Crystal, Space group, Case, Method, Total magnetic moment per atom [Bohr magnetons per atom]
Mn2FeB2, P4/mbm, "(101) surface, 7.7 Å film", HISS, 1.73
rhombohedral CoPt intermetallic, R3m, "(11-20) facet, 6.7 Å film", DFT-PBEsol, 1.10